Calculated properties

Calculations on the point defect O_Ge in zinc-blende Ge0.5Si0.5 (ordered model, charge -1, 1 unpaired electron, O relaxed off the site, like an interstitial beside a vacancy) with r²SCAN yield a d(O–Si) for the 2 closest Si neighboring O or its starting site of 1.67 angstrom, a k_stretch(O–Si) for the 2 nearest Si neighbouring O or its starting site of 17.8 eV/Å², a d(O–Si) for the 3rd–4th closest Si atoms among the neighbours of O and of its original site of 3.10 angstrom and an O–Si stretching force constant for the 3rd to 4th nearest Si among the neighbors of O and of its initial site of 0.7 eV/Å².